a-InGaZnO4 obtained at a quenching rate of 270 K ps⁻¹, Zn atom (neighbours O at 1.86, 1.90 and 2.00 Å; nearest metal Ga at 3.03 Å; 2.63 Å from the defect) at interstitial H (charge +1; as a hydroxyl; nearest metals Zn at 2.4 Å, Zn at 2.6 Å, In at 2.7 Å, Ga at 3.0 Å and In at 3.0 Å) by r²SCAN (remark: not checked against measurements; a learned potential made the glass; includes a lasting rearrangement of the glass; without the cell's charged background, about 0.2 eV higher per unit of positive charge; with the core hole its sign may differ) → initial-state Zn 1s binding-energy shift (relative to its element's mean in the defect-free film) 0.53 eV, initial-state Zn 1s binding-energy shift (relative to the same atom without the defect) 0.70 eV
gas-phase dissociative ionization e⁻ + SiMe3(StBu) → SiMe3 + StBu⁺ (rearranged) + 2 e⁻ by r2SCAN-D4//ωB97X-D3(BJ) (remark: not checked against measurements) → thermochemical threshold energy at 0 K 9.88 eV
CpH on Cu(111) by detailed balance with unit sticking on r2SCAN+rVV10//rev-vdW-DF2 (remark: the same calculation in rev-vdW-DF2 missed its lab check on binding energies) → log10 of the desorption rate constant in s⁻¹ (200 °C) 6.8, log10 of the desorption rate constant in s⁻¹ (300 °C) 8.4, log10 of the desorption rate constant in s⁻¹ (400 °C) 9.6
SiGe:In (F-43m, N_In = 8.7×10²⁰ cm⁻³, 3.7% of Ge sites), ordered alloy, neutral dopants in a periodic supercell, undoped r2SCAN lattice parameters, without SOC by HSE06 on r2SCAN geometries (remark: not checked against measurements) → energy of the conduction valley at L relative to the band edge (undoped host) 0.430 eV, change on doping in the energy of the conduction valley at L relative to the band edge 0.006 eV
non-crystalline Al2O3 with 7.2 surface OH groups per square nanometer, MoO2Cl2 adsorbed on a full inhibitor layer of 1,2,4-triazole (bound by triazole + OH* → C2H2N3* + H2O; 2.7 per nm²), less one molecule per cell,, 1.11 nm² supercell by transition-state theory on r2SCAN+rVV10 (remark: not checked against measurements; one patch of a glass that a learned potential made; the slab has a lower form; with estimated vibrations) → Arrhenius activation energy of molecular desorption (400 °C) 1.43 eV, log10 of the prefactor of molecular desorption in s⁻¹ (400 °C) 17.0, log10 of the rate constant of molecular desorption in s⁻¹ (250 °C) 3.2, log10 of the rate constant of molecular desorption in s⁻¹ (400 °C) 6.3, log10 of the rate constant of molecular desorption in s⁻¹ (550 °C) 8.3
a-In–Ga–Zn–O with cation ratio In:Ga:Zn = 1:3:2, O atom (neighbours Ga at 1.92 Å (which has 3 O), Ga at 1.99 Å (4 O), Zn at 2.09 Å (5 O), In at 2.29 Å (5 O); 2.83 Å from the defect) at an O vacancy holding one H (charge 0; as H on metal; the missing O was bonded to 2 Ga and 1 Zn; nearest metals Ga at 1.7 Å, Zn at 1.9 Å, Ga at 1.9 Å, Ga at 2.9 Å and Zn at 3.5 Å) by r²SCAN (remark: a learned potential made the glass; this form is never the stable one in HSE06) → net s spin on the atom (in its PAW sphere) 0.004 electrons, net p spin on the atom (in its PAW sphere) 0.032 electrons
zinc-blende GeSi, Na interstitial, ordered structure, +1 charge state, electron-phonon scattering neglected by PBEsol (partly with r2SCAN force constants) + T-matrix and Boltzmann transport (remark: the same calculation in r2SCAN missed its lab check on dopants that give free carriers; the real, disordered material conducts heat much less well) → threshold defect concentration (lowering the lattice thermal conductivity at 300 K by 10%) 1.7e+19 cm⁻³, threshold defect concentration (lowering the lattice thermal conductivity at 300 K by 50%) 3.1e+20 cm⁻³
MoSi2 (moly disilicide) (space group No. 139), stacking fault with (110) as the fault plane, displaced by 1/4[1-11], at an equibiaxial in-plane strain of 2% in tension by RPBE on r2SCAN geometries (remark: the same calculation in r2SCAN missed its lab check) → fault energy 182 mJ/m²
polar orthorhombic (Pca21) ZrO2 with Ti on 6.25% of the cation sites, -1% biaxially strained (001) film, disorder represented by a single Zr30Ti2O64 SQS, concerted polarization flip, polar and spacer layers exchanging roles by r2SCAN+rVV10 (remark: not checked against measurements) → switching barrier 42.5 meV per formula unit, energy of the reversed state relative to the start, with the dopants left in place 0.0 meV per formula unit, spontaneous polarization (half the charge switched along c) 57.1 μC/cm²
interstitial H in amorphous In-Ga-Zn oxide (In:Ga:Zn = 2:2:1), 168-atom sample no. 2, Fermi level at the conduction band minimum, against ½H2 by DD-PBE0 (remark: a learned potential made the glass; the activation energy is too high, to judge by measurements) → lowest formation energy plus long-range migration barrier (charge +1) 0.66 eV
Si(110) surface covered with adsorbed hydrogen, reaction Si2H6(g) + H* → Si2H5* + H2(g) (exchange with a surface group; the molecule's Si atom gives one of its own H atoms to the leaving group, and takes the surface's) at a surface Si atom, 1.25 nm² surface cell by HSE06-D3(BJ)//r2SCAN+rVV10 (remark: not checked against measurements) → activation barrier (from the adsorbed state) 2.13 eV, transition-state energy (relative to the separated reactants) 1.80 eV, reverse barrier (from the adsorbed products) 2.26 eV, overall barrier (largest rise from any state to a later one, desorption included) 2.13 eV
orthorhombic (oIII, Pca2_1) Hf0.5Zr0.5O2 with 3.12% of its oxygen sites left vacant without charge compensation, stress-free, one Hf16Zr16O62 SQS, monodomain, 1 = long axis, 3 = polarization direction with fluorite as the nonpolar reference by HSE06 (remark: not checked against measurements) → elastic constant C11 367 GPa, elastic constant C22 397 GPa, elastic constant C33 374 GPa, elastic constant C23 125 GPa, elastic constant C13 105 GPa, elastic constant C12 143 GPa
gas-phase dissociative electron attachment e⁻ + RuCp(SiH3)(CO) → RuCp(SiH3)⁻ + CO by PBE0-D3(BJ)//ωB97X-D3(BJ) (remark: not checked against measurements; a ground state's spin is unsure) → thermochemical threshold energy at 0 K 1.86 eV
CH3NC(CH3)N adsorption on Ru/Si-terminated CsCl-type RuSi(110) by rev-vdW-DF2 → shortest bond from adsorbate N to surface Ru 2.11 Å, shortest bond from adsorbate N to surface Si 1.76 Å, longest C-N bond length within the adsorbate 1.44 Å, C-C bond length within the adsorbate 1.49 Å
wz-AlN containing substitutional C and O at anion-site fractions of 4.17% and 4.17%, respectively, Al48C2N44O2 supercell, cell shape and volume relaxed to zero stress by r2SCAN+rVV10 (remark: this method missed its lab check) → electromechanical coupling kt² 7.6 %
4H-carborundum, Pt interstitial, total spin moment of 0 μB in the 0 charge state and 1 μB in the -1 charge state by HISS → mass-weighted displacement ΔQ between the charge states (0/-1) 3.00 amu^½ Å, largest displacement of an atom between the charge states (0/-1) 0.34 Å